Task: estimate the PW91 result for CoNiSi₄ (I4₁/amd, #141) (remark: doubtful: it includes the strain energy of another functional's geometry).
Answer: formation energy -0.41 eV/atom